Relaxed structures from a DFT study of the etch step (*Ge)Ge(OH)3 + HF(g) → *GeH + GeF(OH)3(g) (HF breaking the last Ge-Ge back bond) on Ge(111), with one H on each top Ge atom

They can include metastable forms, forms that only their symmetry keeps from distorting, and reference structures, such as a clean host or a free molecule. Many lattices were held, and may come from another functional. Learned potentials proposed many of the starting structures, and made any amorphous part.

A slab (1 F, 55 Ge, 21 H and 3 O atoms), relaxed in r2SCAN+rVV10 with the first 27 atoms held:
80
Lattice="11.9997 0 0 -5.9999 10.3921 0 0 0 27.5" pbc="T T F"
H 0 0 6
H 4 0 6
H 8 0 6
H -2 3.464 6
H 2 3.464 6
H 6 3.464 6
H -4 6.928 6
H 0 6.928 6
H 4 6.928 6
Ge 0 0 7.541
Ge 4 0 7.541
Ge 8 0 7.541
Ge -2 3.464 7.541
Ge 2 3.464 7.541
Ge 6 3.464 7.541
Ge -4 6.928 7.541
Ge 0 6.928 7.541
Ge 4 6.928 7.541
Ge 0 2.309 8.358
Ge 4 2.309 8.358
Ge 8 2.309 8.358
Ge -2 5.773 8.358
Ge 2 5.773 8.358
Ge 6 5.773 8.358
Ge -4 9.237 8.358
Ge 0 9.237 8.358
Ge 4 9.237 8.358
Ge -0.001 2.312 10.797
Ge 4.002 2.306 10.793
Ge 8 2.308 10.793
Ge -1.994 5.768 10.797
Ge 1.997 5.77 10.8
Ge 6 5.77 10.799
Ge -3.996 9.241 10.791
Ge 0.004 9.241 10.79
Ge 3.998 9.238 10.797
Ge 2.001 1.156 11.609
Ge 6.003 1.154 11.616
Ge 10.001 1.154 11.615
Ge 0.003 4.616 11.638
Ge 4 4.613 11.614
Ge 8.004 4.615 11.614
Ge -1.994 8.083 11.594
Ge 1.999 8.082 11.614
Ge 6.005 8.084 11.607
Ge -1.969 8.093 14.03
Ge 2.005 1.159 14.05
Ge 6.007 1.155 14.06
Ge 9.996 1.153 14.058
Ge 0.005 4.618 14.086
Ge 4.001 4.605 14.06
Ge 7.998 4.595 14.058
Ge 1.996 8.086 14.059
Ge 6.004 8.096 14.055
Ge 0.005 0.014 14.843
Ge 4.003 0.001 14.837
Ge -3.975 6.924 14.775
Ge 4.008 6.925 14.814
Ge -1.995 3.458 14.859
Ge 2.003 3.458 14.866
Ge 5.999 3.459 14.866
Ge 0.004 6.927 14.863
Ge 2.004 10.391 14.862
H -3.909 6.896 16.349
H 0.008 0.017 16.393
H 2.018 3.42 16.409
H 6.007 3.454 16.411
H 9.992 3.452 16.408
H -0.031 6.961 16.405
H -2.002 10.37 16.387
H 2.012 10.388 16.408
Ge 3.906 6.86 17.231
H 7.328 7.813 17.29
O 2.337 6.092 17.547
O 5.139 5.824 17.997
F 6.837 8.229 17.981
O 3.845 8.424 18.077
H 4.723 8.825 18.11
H 2.229 5.917 18.491
H 5.79 6.372 18.453

A slab (1 F, 55 Ge, 21 H and 3 O atoms), relaxed in r2SCAN+rVV10 with the first 27 atoms held:
80
Lattice="11.9997 0 0 -5.9999 10.3921 0 0 0 27.5" pbc="T T F"
H 0 0 6
H 4 0 6
H 8 0 6
H -2 3.464 6
H 2 3.464 6
H 6 3.464 6
H -4 6.928 6
H 0 6.928 6
H 4 6.928 6
Ge 0 0 7.541
Ge 4 0 7.541
Ge 8 0 7.541
Ge -2 3.464 7.541
Ge 2 3.464 7.541
Ge 6 3.464 7.541
Ge -4 6.928 7.541
Ge 0 6.928 7.541
Ge 4 6.928 7.541
Ge 0 2.309 8.358
Ge 4 2.309 8.358
Ge 8 2.309 8.358
Ge -2 5.773 8.358
Ge 2 5.773 8.358
Ge 6 5.773 8.358
Ge -4 9.237 8.358
Ge 0 9.237 8.358
Ge 4 9.237 8.358
Ge 0 2.316 10.796
Ge 4 2.314 10.796
Ge 7.999 2.309 10.792
Ge -1.995 5.768 10.797
Ge 1.997 5.772 10.805
Ge 5.998 5.768 10.797
Ge -3.998 9.236 10.784
Ge 0.002 9.236 10.795
Ge 3.995 9.237 10.795
Ge 2.001 1.151 11.594
Ge 6 1.154 11.608
Ge 10.002 1.155 11.606
Ge 0.003 4.617 11.644
Ge 3.999 4.62 11.635
Ge 8.002 4.617 11.612
Ge -2 8.081 11.599
Ge 2 8.081 11.631
Ge 6.003 8.082 11.593
Ge 2.006 1.139 14.029
Ge 5.999 1.156 14.05
Ge 10.005 1.157 14.047
Ge -1.997 8.082 14.035
Ge 6.011 8.083 14.027
Ge 0 4.622 14.098
Ge 4.005 4.614 14.088
Ge 8.005 4.618 14.054
Ge 1.995 8.079 14.081
Ge 8.005 0.008 14.835
Ge 2.003 3.434 14.836
Ge -3.995 6.93 14.828
Ge 4.02 6.938 14.826
Ge -5.995 10.386 14.823
Ge -1.996 10.385 14.831
Ge 6.013 3.46 14.851
Ge 9.998 3.458 14.857
Ge -0.013 6.938 14.866
H 8.011 0.032 16.387
H 2.019 3.293 16.384
H 6.026 3.448 16.401
H 9.98 3.439 16.407
H -3.998 6.94 16.378
H -0.078 6.991 16.407
H 4.114 6.983 16.367
H -5.986 10.375 16.375
H -2 10.384 16.382
H 2.871 8.563 17.46
O 1.912 5.672 17.557
H 2.065 4.735 17.734
O 2.411 8.383 18.29
Ge 2.589 6.72 18.781
F 4.268 6.343 18.994
O 1.781 6.454 20.303
H 2.28 6.812 21.045

A slab (1 F, 55 Ge, 21 H and 3 O atoms), relaxed in r2SCAN+rVV10 with the first 27 atoms held:
80
Lattice="11.9997 0 0 -5.9999 10.3921 0 0 0 27.5" pbc="T T F"
H 0 0 6
H 4 0 6
H 8 0 6
H -2 3.464 6
H 2 3.464 6
H 6 3.464 6
H -4 6.928 6
H 0 6.928 6
H 4 6.928 6
Ge 0 0 7.541
Ge 4 0 7.541
Ge 8 0 7.541
Ge -2 3.464 7.541
Ge 2 3.464 7.541
Ge 6 3.464 7.541
Ge -4 6.928 7.541
Ge 0 6.928 7.541
Ge 4 6.928 7.541
Ge 0 2.309 8.358
Ge 4 2.309 8.358
Ge 8 2.309 8.358
Ge -2 5.773 8.358
Ge 2 5.773 8.358
Ge 6 5.773 8.358
Ge -4 9.237 8.358
Ge 0 9.237 8.358
Ge 4 9.237 8.358
Ge -0.001 2.307 10.795
Ge 3.999 2.304 10.793
Ge 8.001 2.308 10.797
Ge -2.004 5.772 10.794
Ge 1.998 5.776 10.795
Ge 6.006 5.772 10.796
Ge -3.998 9.243 10.793
Ge -0.004 9.239 10.792
Ge 3.999 9.24 10.797
Ge 1.999 1.157 11.624
Ge 6.001 1.153 11.615
Ge 10.001 1.154 11.623
Ge -0.001 4.617 11.606
Ge 4.002 4.614 11.598
Ge 8.002 4.615 11.625
Ge -2.001 8.082 11.61
Ge 1.996 8.086 11.611
Ge 6.005 8.085 11.605
Ge -0.011 4.618 14.047
Ge 4.011 4.594 14.039
Ge 6.023 8.094 14.048
Ge 1.998 1.144 14.07
Ge 9.997 1.149 14.068
Ge 5.999 1.153 14.057
Ge 7.999 4.618 14.071
Ge -2.006 8.083 14.051
Ge 1.977 8.091 14.057
Ge 1.995 3.466 14.825
Ge -0.013 6.92 14.845
Ge 4.003 6.924 14.757
Ge 7.997 0.002 14.862
Ge 11.995 -0.001 14.867
Ge 6.007 3.455 14.862
Ge 10 3.458 14.853
Ge -3.994 6.925 14.859
Ge -1.995 10.387 14.853
H 7.991 0.005 16.408
H 5.988 3.448 16.407
H -1.981 3.463 16.402
H 2.007 3.492 16.385
H -3.984 6.943 16.405
H -0.028 6.902 16.392
H -1.989 10.379 16.402
H 6.006 10.377 16.412
Ge 4.041 6.964 17.17
H 2.229 5.449 17.522
O 5.462 6.06 17.723
O 2.545 6.257 17.945
O 4.111 8.537 17.968
H 3.213 8.861 18.149
H 1.592 7.478 18.182
F 1.259 8.382 18.259
H 5.672 6.271 18.641

A slab (1 F, 55 Ge, 21 H and 3 O atoms), relaxed in r2SCAN+rVV10 with the first 27 atoms held:
80
Lattice="11.9997 0 0 -5.9999 10.3921 0 0 0 27.5" pbc="T T F"
H 0 0 6
H 4 0 6
H 8 0 6
H -2 3.464 6
H 2 3.464 6
H 6 3.464 6
H -4 6.928 6
H 0 6.928 6
H 4 6.928 6
Ge 0 0 7.541
Ge 4 0 7.541
Ge 8 0 7.541
Ge -2 3.464 7.541
Ge 2 3.464 7.541
Ge 6 3.464 7.541
Ge -4 6.928 7.541
Ge 0 6.928 7.541
Ge 4 6.928 7.541
Ge 0 2.309 8.358
Ge 4 2.309 8.358
Ge 8 2.309 8.358
Ge -2 5.773 8.358
Ge 2 5.773 8.358
Ge 6 5.773 8.358
Ge -4 9.237 8.358
Ge 0 9.237 8.358
Ge 4 9.237 8.358
Ge 0.002 2.31 10.795
Ge 3.999 2.304 10.792
Ge 8.002 2.308 10.796
Ge -1.998 5.773 10.795
Ge 1.996 5.78 10.797
Ge 6.002 5.773 10.794
Ge -3.998 9.241 10.792
Ge -0.003 9.238 10.795
Ge 3.997 9.239 10.797
Ge 2 1.154 11.617
Ge 6.002 1.155 11.616
Ge 10.004 1.155 11.617
Ge 0.002 4.617 11.618
Ge 3.998 4.615 11.596
Ge 8.002 4.617 11.611
Ge -2.002 8.082 11.612
Ge 1.996 8.087 11.624
Ge 6.003 8.084 11.604
Ge 3.992 4.595 14.038
Ge 6.019 8.093 14.046
Ge 1.997 1.15 14.059
Ge 5.998 1.141 14.06
Ge 10.003 1.152 14.059
Ge -0.001 4.62 14.061
Ge 8.009 4.622 14.055
Ge -2 8.084 14.054
Ge 1.976 8.095 14.074
Ge -1.996 3.46 14.849
Ge 6.007 3.459 14.821
Ge 4.004 6.921 14.766
Ge 0 0.001 14.862
Ge 8.007 0.011 14.864
Ge 1.993 3.457 14.853
Ge -3.995 6.927 14.854
Ge -0.012 6.922 14.862
Ge -2.005 10.389 14.853
H 8.006 0.033 16.408
H -1.998 3.462 16.398
H 2.017 3.454 16.401
H 5.999 3.462 16.38
H -0.045 6.912 16.404
H 7.997 6.926 16.402
H -5.989 10.383 16.406
H -1.998 10.385 16.401
Ge 4.07 6.923 17.182
H 5.6 5.2 17.436
O 2.475 6.27 17.809
O 4.246 8.512 17.93
O 5.325 5.956 17.97
H 1.644 7.558 18.073
F 1.345 8.478 18.126
H 3.368 8.895 18.084
H 2.626 5.734 18.599

A slab (1 F, 55 Ge, 21 H and 3 O atoms), relaxed in r2SCAN+rVV10 with the first 27 atoms held:
80
Lattice="11.9997 0 0 -5.9999 10.3921 0 0 0 27.5" pbc="T T F"
H 0 0 6
H 4 0 6
H 8 0 6
H -2 3.464 6
H 2 3.464 6
H 6 3.464 6
H -4 6.928 6
H 0 6.928 6
H 4 6.928 6
Ge 0 0 7.541
Ge 4 0 7.541
Ge 8 0 7.541
Ge -2 3.464 7.541
Ge 2 3.464 7.541
Ge 6 3.464 7.541
Ge -4 6.928 7.541
Ge 0 6.928 7.541
Ge 4 6.928 7.541
Ge 0 2.309 8.358
Ge 4 2.309 8.358
Ge 8 2.309 8.358
Ge -2 5.773 8.358
Ge 2 5.773 8.358
Ge 6 5.773 8.358
Ge -4 9.237 8.358
Ge 0 9.237 8.358
Ge 4 9.237 8.358
Ge 0.007 2.306 10.785
Ge 4.007 2.308 10.8
Ge 7.995 2.305 10.795
Ge -2.001 5.773 10.794
Ge 1.999 5.778 10.797
Ge 6 5.77 10.794
Ge -3.992 9.239 10.794
Ge -0.009 9.242 10.799
Ge 3.993 9.235 10.795
Ge 2.006 1.154 11.616
Ge 6.002 1.152 11.641
Ge 10.006 1.155 11.592
Ge 0.003 4.611 11.594
Ge 4 4.618 11.616
Ge 8 4.614 11.61
Ge -2 8.079 11.628
Ge 1.988 8.087 11.623
Ge 6.003 8.084 11.596
Ge 10.001 1.156 14.022
Ge 0.005 4.607 14.026
Ge 6.018 8.086 14.039
Ge 2.028 1.154 14.061
Ge 6.004 1.153 14.094
Ge 4.003 4.6 14.066
Ge 8.004 4.613 14.053
Ge -1.998 8.079 14.075
Ge 1.954 8.099 14.074
Ge 0.006 0.011 14.811
Ge -1.988 3.456 14.824
Ge 3.987 6.942 14.764
Ge 8.026 0.016 14.863
Ge 1.995 3.462 14.854
Ge 6.012 3.466 14.867
Ge -0.018 6.89 14.856
Ge 8.002 6.917 14.852
Ge -1.989 10.381 14.88
H -0.007 0.017 16.37
H 8.128 0.064 16.4
H -1.975 3.438 16.374
H 1.989 3.472 16.402
H 6.022 3.478 16.413
H -0.048 6.789 16.391
H 7.976 6.916 16.401
H -2.015 10.386 16.424
Ge 4.027 6.983 17.188
H 5.407 8.848 17.484
F 0.422 9.005 17.47
H 1.178 8.429 17.59
O 2.374 7.389 17.816
O 4.31 5.434 18.006
O 5.219 8.038 17.976
H 5.187 5.425 18.408
H 2.25 6.955 18.67

A slab (1 F, 55 Ge, 21 H and 3 O atoms), relaxed in r2SCAN+rVV10 with the first 27 atoms held:
80
Lattice="11.9997 0 0 -5.9999 10.3921 0 0 0 27.5" pbc="T T F"
H 0 0 6
H 4 0 6
H 8 0 6
H -2 3.464 6
H 2 3.464 6
H 6 3.464 6
H -4 6.928 6
H 0 6.928 6
H 4 6.928 6
Ge 0 0 7.541
Ge 4 0 7.541
Ge 8 0 7.541
Ge -2 3.464 7.541
Ge 2 3.464 7.541
Ge 6 3.464 7.541
Ge -4 6.928 7.541
Ge 0 6.928 7.541
Ge 4 6.928 7.541
Ge 0 2.309 8.358
Ge 4 2.309 8.358
Ge 8 2.309 8.358
Ge -2 5.773 8.358
Ge 2 5.773 8.358
Ge 6 5.773 8.358
Ge -4 9.237 8.358
Ge 0 9.237 8.358
Ge 4 9.237 8.358
Ge -0.004 2.31 10.798
Ge 3.999 2.304 10.792
Ge 8 2.306 10.796
Ge -1.998 5.774 10.795
Ge 1.991 5.773 10.796
Ge 6.001 5.775 10.794
Ge -3.999 9.24 10.791
Ge -0.004 9.24 10.793
Ge 3.999 9.24 10.798
Ge 1.999 1.155 11.611
Ge 6.001 1.155 11.616
Ge 9.999 1.154 11.626
Ge -0.003 4.617 11.628
Ge 3.998 4.615 11.595
Ge 8.001 4.617 11.607
Ge -2 8.083 11.612
Ge 1.996 8.084 11.609
Ge 6.004 8.084 11.61
Ge 3.991 4.593 14.035
Ge 8.007 4.623 14.048
Ge 5.998 1.142 14.062
Ge 1.998 1.153 14.051
Ge 9.999 1.152 14.072
Ge 0.002 4.619 14.074
Ge -1.998 8.083 14.053
Ge 1.977 8.091 14.054
Ge 6.02 8.094 14.055
Ge 6.006 3.463 14.821
Ge 4.001 6.92 14.758
Ge -2.006 10.388 14.85
Ge 0.003 0.006 14.858
Ge 8.002 0 14.864
Ge -2.001 3.463 14.852
Ge 1.997 3.455 14.857
Ge -3.99 6.925 14.851
Ge -0.006 6.926 14.864
H 0.027 0.005 16.404
H 2.026 3.446 16.402
H 5.997 3.482 16.38
H 9.988 3.471 16.402
H -3.968 6.911 16.398
H -0.012 6.943 16.408
H -2.002 10.386 16.398
H 1.99 10.38 16.41
Ge 3.971 6.948 17.172
H 5.74 5.385 17.546
O 2.533 6.07 17.719
O 5.444 6.207 17.956
O 3.939 8.527 17.961
H 4.842 8.808 18.181
H 6.427 7.406 18.251
F 6.774 8.298 18.36
H 2.332 6.273 18.642

A free molecule (1 F, 1 Ge, 3 H and 3 O atoms), relaxed in r2SCAN+rVV10:
8
pbc="F F F"
Ge -0.013 0.085 0.025
O 1.702 -0.169 0.202
H 2.006 -0.013 1.102
O -0.893 -0.972 1.095
H -1.847 -0.873 1.008
O -0.503 -0.192 -1.625
H -0.073 0.406 -2.246
F -0.379 1.728 0.439
